crystal, system, method, remark, result
bare NiAl(110), "surface Al atom (bonded to 6 Ni and 2 Al, and to N of the adsorbate; 0.3 Å above the adsorbate-free surface's top heavy atom) beside intact adsorbed NMe3, coverage 1.08 per nm²", r2SCAN ΔSCF on r2SCAN+rVV10 geometries, "its lab check passed, but had no case like this; its calibration, in a metal, may not carry over", Fermi-referenced Al 2p3/2 XPS binding energy calibrated to a single measured peak 72.71 eV
amorphous In-Ga-Zn-O (In:Ga:Zn = 4:1:1), "In atom (neighbours O at 2.04, 2.07, 2.10, 2.23 and 2.30 Å; nearest metal Ga at 3.26 Å; 2.69 Å from the defect) at interstitial H (charge 0; as H on metal; nearest metals In at 2.2 Å, In at 2.6 Å, Ga at 2.6 Å, In at 2.7 Å and In at 3.0 Å)", LAK on r2SCAN geometries, a learned potential made the glass; the structure isn't a minimum in HSE06; the isotropic part lacks core polarization; this form is never the stable one in HSE06, Fermi contact term for ¹¹⁵In -61.4 MHz; ¹¹⁵In A-tensor principal value (smallest by absolute value) -59.4 MHz; second-strongest principal hyperfine coupling to the indium-115 nucleus -61.3 MHz; strongest principal hyperfine coupling to the indium-115 nucleus -63.5 MHz